Relaxed structures from a DFT study of interstitial O near the interface of amorphous Al2O3 on amorphous In3GaZn2O8

They can include metastable forms and reference structures, such as a clean host or a free molecule. Learned potentials proposed many of the starting structures, and made any amorphous part.

A periodic cell (Al52Ga10In30O159Zn20, charge -1, net moment 1 μB), relaxed in r2SCAN:
271
Lattice="11 0 0 0 11 0 0 0 26.1985" pbc="T T T"
O 0.343 10.155 0.199
O 9.887 4.81 0.333
O 7.518 9.445 0.272
In 8.211 3.617 0.482
O 5.529 7.108 0.528
In 2.614 3.756 0.569
Zn 6.886 0.247 0.73
Zn 3.577 0.431 0.717
Ga 5.767 5.231 0.987
In 3.464 7.428 1.025
O 5.82 3.103 1.071
O 1.332 7.819 1.139
In 9.403 9.137 1.076
O 3.901 5.215 1.443
In 0.21 6.032 1.373
Zn 0.012 2.59 1.558
O 9.172 2.24 1.738
O 3.281 9.792 1.668
O 7.412 5.05 1.812
O 3.283 2.07 1.914
Zn 1.37 9.781 1.923
O 1.076 4.056 2.284
O 9.571 7.425 2.341
O 5.887 0.066 2.447
O 0.857 0.872 2.542
O 8.876 10.462 2.632
In 5.349 2.088 2.757
Zn 8.449 5.946 3.052
O 3.831 7.511 3.07
O 5.756 6.218 3.211
Ga 10.358 0.168 3.448
Zn 4.176 5.09 3.438
Ga 2.336 1.593 3.458
Zn 8.878 2.766 3.535
In 4.314 9.566 3.485
O 0.285 9.497 3.638
O 0.656 6.562 3.65
O 7.177 1.978 3.938
O 9.489 4.519 4.064
Ga 10.297 7.804 4.081
O 4.725 3.408 4.233
In 7.294 10.749 4.183
O 3.511 0.4 4.3
In 0.698 4.493 4.312
Zn 2.397 7.156 4.319
O 6.053 9.099 4.495
O 10.023 1.494 4.632
O 2.757 5.313 4.835
O 1.769 2.618 4.895
O 8.582 7.127 4.872
In 6.421 7.11 4.956
O 2.974 8.739 5.293
Zn 1.224 9.535 5.379
In 6.325 2.891 5.631
O 8.813 10.152 5.653
O 6.889 5.043 5.779
O 10.858 8.131 5.907
Zn 4.342 0.539 6.04
O 6.386 0.588 6.04
In 9.012 4.929 6.118
In 3.136 3.886 6.218
O 0.183 4.867 6.332
In 9.161 1.042 6.498
Zn 1.158 1.614 6.504
O 5.148 6.948 6.558
O 4.528 2.406 6.664
O 8.142 2.959 6.774
In 8.948 8.448 6.912
O 1.155 10.684 6.888
Zn 0.426 6.6 7.05
In 3.844 8.34 7.197
Zn 5.864 5.395 7.421
O 10.607 2.036 7.51
O 9.357 6.433 7.642
O 4.302 10.374 7.654
O 2.124 2.823 7.752
O 1.773 7.787 7.918
O 7.183 8.75 8.002
In 6.441 10.778 8.017
O 4.159 4.696 8.166
Ga 0.933 9.5 8.244
O 8.375 0.561 8.421
In 3.998 2.544 8.733
O 10.178 9.149 8.808
In 7.792 2.762 8.88
O 5.951 1.714 8.96
O 6.851 4.78 9.005
In 0.396 3.021 9.111
Zn 8.65 5.598 9.262
O 4.332 8.107 9.326
O 9.466 3.856 9.717
Zn 2.294 7.528 9.861
In 6.549 8.177 9.922
O 1.805 9.681 9.87
In 3.959 10.165 9.92
O 3.229 1.115 10.059
In 4.827 5.176 10.127
In 9.247 0.07 10.22
O 6.096 10.225 10.214
O 10.833 1.353 10.398
O 1.845 3.727 10.413
O 8.508 7.201 10.411
Ga 10.165 8.046 10.36
O 0.542 6.909 10.647
Zn 1.461 0.435 10.707
O 4.641 3.232 10.777
O 7.957 1.669 10.912
Zn 5.97 1.65 10.961
O 3.209 6.304 11.092
O 6.017 6.512 11.168
O 9.856 9.511 11.535
Ga 2.996 2.714 11.589
In 9.251 2.95 11.86
In 1.442 5.297 11.863
O 3.725 9.556 12.038
Zn 7.873 6.375 12.139
In 4.483 7.5 12.31
O 2.081 1.268 12.361
O 10.854 4.001 12.44
O 7.939 4.516 12.578
O 5.289 1.234 12.71
O 6.246 8.586 12.681
Zn 5.516 10.356 12.816
O 2.89 4.05 12.869
O 9.998 1.387 13.31
Ga 9.911 8.954 13.314
O 8.692 7.554 13.493
Ga 0.813 1.425 13.638
O 0.616 8.373 13.727
In 2.442 9.479 13.664
O 0.916 5.657 14.03
O 3.384 7.534 14.011
Ga 5.873 2.056 14.222
O 5.667 3.901 14.235
Al 10.959 4.219 14.168
Al 7.519 4.212 14.268
Zn 3.824 4.473 14.388
O 7.685 2.411 14.472
In 7.123 8.504 14.584
O 1.279 10.935 14.61
O 6.341 10.456 14.683
O 0.917 2.871 14.757
O 9.388 9.912 14.827
Al 0.741 7.089 14.949
O 9.421 4.504 14.991
In 9.123 1.073 15.227
O 7.257 5.704 15.33
O 3.048 9.386 15.728
O 10.192 7.252 15.848
O 5.224 1.569 15.939
O 4.022 5.762 15.903
Al 8.95 5.969 15.929
Al 3.62 7.632 15.86
O 5.598 7.673 15.927
O 1.9 6.892 16.229
Al 6.126 0.06 16.304
O 2.983 3.525 16.299
Al 9.747 8.952 16.319
Al 1.801 10.515 16.303
Al 5.747 5.842 16.377
Al 1.207 2.645 16.525
O 8.059 8.448 16.617
O 10.367 2.064 16.7
Al 2.337 5.194 16.703
O 7.814 0.385 16.797
O 2.031 1.141 16.897
Al 4.509 2.862 16.972
O 0.611 4.328 17.017
O 0.255 9.717 16.958
O 5.714 4.171 17.21
Al 9.76 3.588 17.403
O 5.465 9.833 17.38
O 8.86 5.16 17.498
Al 6.508 8.265 17.478
O 8.02 2.88 17.815
O 6.595 6.401 17.946
O 3.83 7.744 17.854
Al 7.246 4.453 18.099
O 2.555 10.248 18.212
Al 4.057 9.4 18.341
Al 7.884 1.229 18.351
O 4.166 2.03 18.463
O 2.512 5.309 18.457
Al 2.497 1.136 18.736
Al 0.807 9.635 18.702
O 1.399 2.606 18.803
Al 2.683 6.971 18.956
O 6.43 0.6 19.143
Al 1.075 4.396 19.122
O 10.163 3.518 19.194
O 1.299 8.008 19.162
O 6.8 8.548 19.222
O 10.129 9.119 19.304
O 9.299 0.905 19.367
O 10.992 5.779 19.429
Al 10.851 1.881 19.547
O 0.766 0.251 19.554
Al 7.179 6.821 19.679
O 7.486 4.742 19.85
Al 10.632 7.457 19.924
Al 5.031 1.529 19.969
Al 9.403 5.066 19.978
O 8.885 6.833 20.041
O 4.491 9.349 20.115
Al 6.335 9.982 20.282
Al 9.438 10.384 20.281
O 3.306 0.865 20.401
O 3.401 6.792 20.549
O 5.886 6.378 20.821
O 5.891 2.809 20.939
O 1.75 4.363 20.937
O 7.923 10.238 21.059
O 0.38 1.958 21.281
Al 6.087 4.62 21.278
Al 4.806 7.758 21.291
O 5.505 0.332 21.358
Al 0.91 0.244 21.481
O 1.994 9.839 21.512
Al 3.731 10.44 21.491
O 0.127 7.436 21.627
O 9.805 4.673 21.661
Al 2.911 5.516 21.651
O 10.362 10.459 21.751
O 6.168 8.759 21.917
O 4.331 4.563 22.149
Al 1.268 3.155 22.16
Al 6.473 1.601 22.288
Al 1.652 8.198 22.386
O 3.609 8.381 22.535
O 8.137 2.196 22.606
Al 0.129 5.779 22.582
Al 7.513 9.582 22.651
O 7.162 4.828 22.752
O 1.912 6.379 22.812
O 2.714 2.428 22.934
Al 8.731 3.943 22.852
O 3.908 10.927 23.294
O 0.972 0.465 23.407
Al 4.112 3.375 23.447
O 0.622 4.134 23.417
O 6.927 0.054 23.522
O 8.941 8.943 23.487
Al 10.415 10.068 23.458
O 5.55 2.355 23.623
Al 2.599 0.913 23.858
O 9.967 5.985 23.884
O 5.007 6.481 23.91
O 0.71 8.862 23.852
Al 6.517 5.728 24.168
Al 4.109 7.918 24.157
Al 8.592 1.64 24.287
Al 5.348 10.785 24.326
O 9.283 3.35 24.45
Al 9.232 7.424 24.435
O 9.807 0.383 24.589
O 7.534 7.069 24.821
O 5.362 9.079 24.785
Al 10.902 4.197 25.106
O 3.975 3.359 25.209
O 2.79 8.084 25.299
Al 0.481 0.748 25.389
O 6.475 4.502 25.435
O 2.296 0.738 25.537
Al 5.678 2.615 25.52
Al 0.993 8.479 25.612
O 7.458 1.82 25.653
O 5.173 0.75 25.797
O 0.415 2.484 25.842
O 10.226 7.872 25.81
Al 6.522 8.183 25.793
O 1.32 5.128 25.909

A periodic cell (Al52Ga10In30O159Zn20), relaxed in r2SCAN:
271
Lattice="11 0 0 0 11 0 0 0 26.1985" pbc="T T T"
O 0.401 10.16 0.171
In 8.304 3.514 0.268
O 7.49 9.416 0.269
O 5.54 7.032 0.535
In 2.545 3.71 0.589
Zn 3.554 0.401 0.749
Zn 6.859 0.182 0.83
Ga 5.636 5.115 0.85
O 9.357 5.18 0.919
O 5.9 3.101 1.048
In 3.471 7.462 1.068
O 1.306 7.789 1.149
In 9.362 9.14 1.136
O 3.831 5.189 1.41
In 0.207 6.02 1.426
Zn 0.01 2.493 1.578
O 9.135 2.309 1.705
O 3.266 9.757 1.687
O 3.28 2.067 1.916
Zn 1.338 9.772 1.941
O 1.029 4.022 2.269
O 6.756 5.218 2.448
O 5.827 0.13 2.468
O 0.834 0.865 2.547
O 9.357 7.55 2.498
O 8.835 10.572 2.581
Zn 8.627 5.729 2.653
In 5.331 2.166 2.787
O 5.891 6.199 3.136
O 3.704 7.437 3.108
Zn 4.127 5.269 3.446
Ga 10.324 0.152 3.498
Ga 2.321 1.58 3.469
Zn 8.846 2.779 3.53
O 0.532 6.544 3.626
O 0.247 9.498 3.639
In 4.235 9.492 3.558
O 7.147 2.008 3.945
O 9.44 4.543 4.045
O 4.712 3.54 4.216
Ga 10.195 7.796 4.166
In 7.25 10.761 4.191
O 3.478 0.382 4.308
In 0.651 4.466 4.323
Zn 2.248 7.182 4.35
O 6.069 9.048 4.38
O 10.017 1.546 4.605
O 2.669 5.342 4.835
O 1.763 2.621 4.887
In 6.519 7.096 4.933
O 8.604 7.194 5.15
O 2.952 8.743 5.301
Zn 1.208 9.566 5.381
In 6.318 2.935 5.638
O 8.844 10.187 5.607
O 6.884 5.056 5.784
O 10.905 8.149 5.93
Zn 4.324 0.54 6.047
O 6.359 0.566 6.022
In 8.992 5.015 6.12
In 3.152 3.918 6.187
O 0.137 4.883 6.318
In 9.163 1.077 6.484
Zn 1.185 1.627 6.524
O 5.154 6.966 6.477
O 4.521 2.416 6.629
O 8.141 2.978 6.763
O 1.188 10.7 6.896
In 8.964 8.479 6.954
Zn 0.422 6.599 7.097
In 3.858 8.327 7.201
Zn 5.865 5.452 7.42
O 10.621 2.027 7.515
O 4.301 10.368 7.649
O 2.129 2.872 7.732
O 9.424 6.457 7.724
O 1.793 7.788 7.93
O 7.193 8.772 8.036
In 6.437 10.789 8.019
O 4.171 4.721 8.143
Ga 0.954 9.505 8.243
O 8.375 0.568 8.398
In 3.997 2.57 8.715
O 10.194 9.18 8.819
O 5.95 1.735 8.927
In 7.794 2.781 8.868
O 6.857 4.808 8.992
In 0.396 3.04 9.104
Zn 8.659 5.609 9.291
O 4.357 8.11 9.328
O 9.466 3.859 9.72
Zn 2.305 7.534 9.87
O 1.813 9.689 9.875
In 3.954 10.175 9.912
O 3.224 1.131 10.034
In 6.566 8.21 9.968
In 4.843 5.187 10.116
In 9.263 0.079 10.194
O 6.083 10.265 10.227
O 10.834 1.375 10.402
O 1.85 3.737 10.404
O 8.515 7.222 10.435
Ga 10.175 8.056 10.363
Zn 1.46 0.449 10.696
O 0.553 6.923 10.659
O 4.648 3.24 10.758
Zn 5.974 1.641 10.934
O 7.961 1.672 10.891
O 3.219 6.305 11.091
O 6.029 6.508 11.178
O 9.868 9.526 11.534
Ga 3.005 2.718 11.569
In 9.264 2.947 11.843
In 1.448 5.3 11.859
O 3.733 9.557 12.032
Zn 7.887 6.369 12.146
In 4.495 7.504 12.301
O 2.091 1.273 12.351
O 10.856 4.015 12.437
O 7.958 4.512 12.586
O 6.266 8.598 12.649
O 5.294 1.245 12.694
Zn 5.527 10.366 12.787
O 2.889 4.045 12.861
O 10.003 1.397 13.306
Ga 9.92 8.959 13.306
O 8.703 7.554 13.501
Ga 0.82 1.431 13.623
In 2.445 9.475 13.649
O 0.62 8.368 13.734
O 3.399 7.535 14.005
O 0.937 5.645 14.056
Ga 5.877 2.065 14.202
O 5.678 3.91 14.239
Al 10.96 4.217 14.163
Al 7.533 4.209 14.272
Zn 3.844 4.501 14.35
O 7.687 2.41 14.483
In 7.129 8.506 14.567
O 1.279 10.933 14.591
O 6.341 10.448 14.666
O 0.906 2.866 14.763
O 9.394 9.915 14.823
O 9.433 4.495 15.011
Al 0.747 7.086 14.956
In 9.13 1.072 15.216
O 7.271 5.699 15.342
O 3.053 9.388 15.723
Al 3.631 7.637 15.846
O 5.226 1.57 15.921
O 4.032 5.761 15.891
Al 8.961 5.963 15.941
O 10.2 7.245 15.861
O 5.608 7.676 15.924
O 1.913 6.897 16.235
Al 6.127 0.06 16.278
O 2.979 3.519 16.296
Al 9.749 8.949 16.308
Al 1.796 10.512 16.275
Al 5.756 5.843 16.371
Al 1.207 2.635 16.522
O 8.065 8.454 16.617
O 10.367 2.051 16.719
Al 2.357 5.192 16.679
O 7.809 0.386 16.791
O 2.034 1.129 16.885
Al 4.514 2.864 16.946
O 0.262 9.712 16.949
O 0.614 4.315 17.056
O 5.715 4.174 17.215
Al 9.757 3.576 17.414
O 5.478 9.846 17.383
O 8.867 5.154 17.517
Al 6.516 8.273 17.471
O 8.017 2.875 17.835
O 3.85 7.752 17.85
O 6.602 6.404 17.951
Al 7.248 4.453 18.099
O 2.565 10.245 18.224
Al 7.893 1.217 18.344
Al 4.07 9.406 18.334
O 4.176 2.017 18.437
O 2.525 5.306 18.435
Al 2.51 1.122 18.709
Al 0.81 9.617 18.684
O 1.4 2.574 18.799
Al 2.688 6.968 18.921
Al 1.083 4.38 19.071
O 6.447 0.593 19.172
O 10.16 3.498 19.217
O 1.301 7.993 19.159
O 6.808 8.555 19.228
O 10.131 9.095 19.296
O 9.297 0.886 19.378
Al 10.857 1.855 19.535
O 0.007 5.75 19.478
O 0.761 0.213 19.564
Al 7.193 6.827 19.669
Al 5.035 1.53 19.934
O 7.48 4.742 19.858
Al 10.643 7.441 19.925
Al 9.406 5.048 20.003
O 8.894 6.82 20.054
O 4.509 9.369 20.128
Al 6.356 9.992 20.285
Al 9.454 10.359 20.277
O 3.329 0.872 20.393
O 3.418 6.794 20.514
O 5.906 6.402 20.835
O 5.884 2.835 20.901
O 1.821 4.315 20.867
O 7.944 10.205 21.08
O 0.402 1.917 21.276
Al 6.094 4.647 21.253
Al 4.798 7.771 21.268
O 5.533 0.357 21.394
Al 0.919 0.204 21.474
O 2.035 9.826 21.539
Al 3.751 10.466 21.485
Al 2.934 5.497 21.592
O 0.137 7.426 21.635
O 9.757 4.68 21.719
O 10.381 10.415 21.754
O 6.148 8.764 21.944
Al 1.367 3.102 22.067
O 4.349 4.561 22.137
Al 6.419 1.699 22.222
Al 1.687 8.159 22.389
Al 0.149 5.766 22.558
O 3.616 8.294 22.563
Al 7.553 9.483 22.639
O 8.112 2.127 22.669
O 7.149 4.771 22.754
O 1.931 6.323 22.773
O 2.773 2.402 22.934
Al 8.701 3.858 22.875
O 0.686 4.074 23.304
O 3.93 10.886 23.307
O 0.994 0.433 23.437
Al 10.445 9.973 23.444
Al 4.126 3.409 23.469
O 8.983 8.844 23.454
O 5.553 2.35 23.633
O 7.014 10.944 23.623
Al 2.628 0.895 23.87
O 0.742 8.804 23.863
O 10.168 5.98 24.008
O 4.998 6.374 24.001
Al 8.326 1.177 24.208
Al 6.553 5.704 24.16
Al 4.101 7.823 24.183
Al 5.355 10.691 24.346
O 9.27 3.538 24.523
Al 9.286 7.376 24.477
O 9.787 0.274 24.555
O 7.565 7.041 24.797
O 5.353 8.995 24.797
Al 10.962 4.127 24.901
O 4.006 3.397 25.244
Al 0.473 0.729 25.341
O 2.787 8.022 25.326
Al 5.658 2.508 25.53
O 6.578 4.511 25.468
O 2.305 0.852 25.555
O 7.433 1.725 25.622
Al 0.988 8.469 25.639
O 5.149 0.698 25.788
O 0.301 2.467 25.808
Al 6.53 8.119 25.805
O 1.103 5.02 25.949
O 10.202 7.909 25.866

A periodic cell (Al52Ga10In30O159Zn20), relaxed in r2SCAN:
271
Lattice="11 0 0 0 11 0 0 0 26.1985" pbc="T T T"
O 7.533 9.509 0.218
O 0.313 10.07 0.208
In 8.325 3.533 0.373
O 5.527 7.242 0.622
Zn 3.572 0.352 0.739
In 2.61 3.765 0.668
Zn 6.852 0.265 0.808
O 9.216 5.233 1.039
In 3.437 7.48 1.101
O 1.295 7.737 1.15
In 9.37 9.119 1.09
O 5.739 2.705 1.157
Ga 5.809 5.457 1.171
O 3.933 5.218 1.445
In 0.093 6.028 1.434
Zn 0.079 2.42 1.618
O 9.219 2.226 1.699
O 3.246 9.703 1.741
O 6.568 3.755 1.779
O 3.221 2.013 1.925
Zn 1.312 9.722 1.965
O 1.056 3.985 2.279
O 9.473 7.527 2.438
O 5.837 10.98 2.469
O 0.83 0.771 2.584
O 8.837 10.501 2.612
Zn 8.475 5.768 2.773
O 6.569 6.003 2.854
In 5.165 1.907 3.028
O 3.895 7.299 3.148
Ga 10.3 0.091 3.545
Ga 2.272 1.539 3.484
Zn 8.806 2.726 3.498
Zn 4.155 5.225 3.456
In 4.319 9.465 3.542
O 0.579 6.516 3.632
O 0.255 9.451 3.665
O 7.122 1.911 3.964
O 9.425 4.492 4.031
O 3.661 0.487 4.242
O 4.733 3.558 4.244
Ga 10.221 7.758 4.15
In 7.294 10.679 4.208
In 0.648 4.441 4.324
Zn 2.317 7.148 4.32
O 6.102 8.984 4.431
O 10.003 1.525 4.607
In 6.47 6.964 4.722
O 2.666 5.306 4.837
O 1.763 2.58 4.904
O 8.594 7.158 5.079
O 2.977 8.768 5.22
Zn 1.199 9.505 5.399
O 8.9 10.16 5.609
In 6.357 2.907 5.657
O 6.887 5.018 5.746
O 10.902 8.099 5.933
O 6.399 0.514 6.048
Zn 4.364 0.505 6.076
In 8.995 4.998 6.095
In 3.176 3.901 6.196
O 0.136 4.845 6.319
O 5.118 6.89 6.328
In 9.175 1.057 6.496
Zn 1.205 1.596 6.552
O 4.546 2.386 6.627
O 8.165 2.965 6.779
In 8.941 8.422 6.911
O 1.234 10.667 6.888
Zn 0.43 6.563 7.09
In 3.903 8.282 7.141
Zn 5.877 5.466 7.377
O 10.641 1.977 7.543
O 4.318 10.314 7.63
O 2.146 2.858 7.739
O 9.415 6.425 7.699
O 1.824 7.765 7.889
O 7.191 8.726 8.017
In 6.461 10.753 8.038
O 4.189 4.707 8.118
Ga 0.965 9.473 8.234
O 8.389 0.549 8.411
In 4.013 2.55 8.716
O 10.207 9.149 8.8
O 5.965 1.714 8.934
In 7.799 2.77 8.879
O 6.856 4.814 8.962
In 0.402 3.027 9.116
Zn 8.665 5.595 9.282
O 4.386 8.053 9.272
O 9.468 3.846 9.728
Zn 2.318 7.502 9.835
O 1.827 9.656 9.864
In 3.966 10.124 9.888
O 3.256 1.088 10.011
In 6.58 8.17 9.953
In 4.845 5.191 10.091
In 9.286 0.077 10.203
O 6.091 10.22 10.212
O 10.865 1.358 10.412
O 1.851 3.74 10.408
O 8.527 7.201 10.433
Ga 10.184 8.045 10.351
O 0.56 6.904 10.632
Zn 1.499 0.437 10.681
O 4.648 3.24 10.746
Zn 5.974 1.631 10.936
O 7.968 1.667 10.897
O 3.226 6.303 11.08
O 6.036 6.49 11.182
O 9.874 9.511 11.527
Ga 3.012 2.741 11.578
In 9.258 2.947 11.865
In 1.445 5.308 11.865
O 3.742 9.54 12.017
Zn 7.894 6.373 12.157
O 2.112 1.286 12.338
In 4.503 7.485 12.31
O 10.85 4.021 12.451
O 7.972 4.521 12.615
O 5.303 1.236 12.692
O 6.266 8.586 12.665
Zn 5.524 10.354 12.79
O 2.902 4.07 12.861
O 10.015 1.39 13.299
Ga 9.925 8.959 13.306
O 8.709 7.557 13.508
Ga 0.834 1.439 13.608
In 2.455 9.475 13.642
O 0.626 8.375 13.73
O 3.398 7.539 14.006
O 0.927 5.659 14.052
Ga 5.889 2.053 14.203
O 5.68 3.9 14.245
Al 10.961 4.226 14.18
Al 7.524 4.209 14.292
Zn 3.843 4.486 14.375
O 7.7 2.409 14.474
In 7.137 8.518 14.577
O 1.298 10.943 14.576
O 0.923 2.872 14.749
O 6.343 10.46 14.669
O 9.394 9.916 14.823
Al 0.749 7.098 14.958
O 9.448 4.485 15.073
In 9.144 1.072 15.213
O 7.276 5.704 15.353
O 3.065 9.4 15.718
Al 3.635 7.649 15.849
O 5.236 1.578 15.925
O 4.037 5.778 15.895
O 10.205 7.259 15.867
O 5.613 7.689 15.928
Al 8.959 5.985 15.964
O 1.917 6.912 16.233
Al 6.135 0.07 16.286
O 2.995 3.537 16.279
Al 9.755 8.962 16.318
Al 1.812 10.53 16.266
Al 5.757 5.861 16.381
Al 1.218 2.648 16.511
O 8.069 8.457 16.625
O 10.379 2.061 16.701
Al 2.362 5.207 16.68
O 7.82 0.395 16.786
O 2.057 1.149 16.869
Al 4.527 2.881 16.943
O 0.274 9.734 16.934
O 0.63 4.333 17.024
O 5.72 4.193 17.214
Al 9.758 3.601 17.363
O 5.481 9.857 17.387
O 8.87 5.187 17.547
Al 6.517 8.284 17.482
O 8.02 2.903 17.806
O 3.845 7.766 17.856
O 6.592 6.422 17.961
Al 7.243 4.473 18.112
O 2.569 10.273 18.216
Al 7.895 1.248 18.329
Al 4.066 9.421 18.332
O 4.187 2.056 18.442
O 2.527 5.319 18.436
Al 2.529 1.155 18.699
Al 0.812 9.642 18.671
O 1.407 2.591 18.783
Al 2.681 6.982 18.928
O 6.444 0.636 19.148
Al 1.076 4.396 19.062
O 10.178 3.518 19.164
O 1.302 8.023 19.157
O 6.791 8.571 19.239
O 10.12 9.116 19.257
O 9.297 0.909 19.359
O 0.013 5.784 19.435
Al 10.857 1.873 19.516
O 0.752 0.226 19.559
Al 7.181 6.84 19.688
O 7.47 4.774 19.868
Al 9.405 5.066 19.936
Al 10.632 7.466 19.9
Al 5.051 1.588 19.951
O 8.892 6.84 20.031
O 4.494 9.4 20.127
Al 9.446 10.377 20.25
Al 6.343 10.033 20.271
O 3.323 0.925 20.385
O 3.396 6.813 20.53
O 5.888 2.88 20.943
O 1.8 4.337 20.878
O 5.899 6.433 20.872
O 7.935 10.24 21.055
O 0.388 1.927 21.261
Al 6.103 4.679 21.319
Al 4.782 7.805 21.281
O 5.539 0.41 21.368
Al 0.902 0.212 21.469
O 2.044 9.852 21.54
Al 3.754 10.529 21.456
O 9.805 4.661 21.62
Al 2.9 5.527 21.62
O 0.11 7.464 21.616
O 10.365 10.409 21.737
O 6.116 8.831 21.955
Al 1.327 3.12 22.063
O 4.318 4.606 22.188
Al 6.48 1.722 22.267
Al 1.663 8.18 22.382
Al 0.07 5.785 22.512
O 3.582 8.266 22.583
Al 7.512 9.593 22.637
O 8.138 2.311 22.683
O 7.135 4.864 22.848
O 1.844 6.326 22.789
O 2.718 2.415 22.96
Al 8.79 4.12 22.973
O 0.622 4.072 23.322
O 3.939 10.925 23.267
O 0.97 0.439 23.416
Al 10.383 9.981 23.428
Al 4.078 3.416 23.48
O 8.904 8.883 23.475
O 7.002 0.102 23.554
O 5.534 2.407 23.635
O 9.774 5.899 23.756
Al 2.609 0.871 23.859
O 0.698 8.819 23.857
O 4.931 6.399 24.132
Al 8.485 1.479 24.239
Al 4.087 7.882 24.21
Al 6.464 5.692 24.292
Al 5.371 10.783 24.307
Al 9.173 7.364 24.434
O 9.784 0.308 24.555
O 9.335 3.384 24.588
O 5.35 9.079 24.769
O 7.491 7.047 24.895
Al 0.078 3.839 24.957
Al 0.487 0.597 25.343
O 3.937 3.351 25.259
O 2.763 8.054 25.346
O 2.306 0.596 25.531
Al 5.658 2.592 25.495
O 7.429 1.82 25.632
O 6.45 4.483 25.603
Al 0.959 8.417 25.622
O 5.149 0.74 25.78
O 0.422 2.315 25.848
O 10.201 7.783 25.796
Al 6.516 8.239 25.802
O 1.013 4.939 25.982
